Ba₂Au₆Ge₃ (P31m), neutral Au self-interstitial (Auᵢ), 33-atom supercell, referenced to the pure elements by r2SCAN meta-GGA → formation energy E_f -0.3 eV
Ni₅Si₃ (P6₃/mcm), neutral vacant Si site (Va_Si), supercell of 32 atoms, under nickel-rich conditions by r2SCAN meta-GGA → formation energy E_f 0.5 eV
Ni₆BSi₂ (P31m), neutral Ni antisite on the Si site (Ni_Si), 27-atom supercell, referenced to the pure elements by SevenNet-l3i5 (machine-learned potential) → formation energy E_f 1.3 eV
Ta₃W₂N₅ (P-6m2), neutral vacant Ta site (Va_Ta) (site 1 of 2), 40-atom supercell, referenced to the pure elements by OFR2 (remark: doubtful: it includes the strain energy of another functional's geometry) → formation energy E_f 1.4 eV
SrMg₆Al₂ (P4/mmm), neutral vacant Mg site (Va_Mg) (site 2 of 3), 72-atom supercell, referenced to the pure elements by GGA-PBEsol → formation energy E_f 0.9 eV
Hf2Ta2C3N (Pmmm), neutral Hf vacancy (next to 4 C and 2 N), 32-atom cell, from the pure elements by r2SCAN meta-GGA → formation energy E_f 5.5 eV
La₂Rh₃Al (R-3m), neutral La antisite on the Al site (La_Al), 24-atom supercell, referenced to the pure elements by r2SCAN meta-GGA → formation energy E_f 2.6 eV
In₃Ga₄AsSb₆ (P1), neutral As antisite on the Ga site (As_Ga) (site 1 of 4), 28-atom supercell, referenced to the pure elements by r2SCAN+rVV10 (remark: doubtful: it includes the strain energy of another functional's geometry) → formation energy E_f 1.5 eV